PET-OMat-S+D3(BJ) (machine-learned potential) run on InGaSSe₂ (R3m, rhombohedral) finished: formation energy = -0.61 eV per atom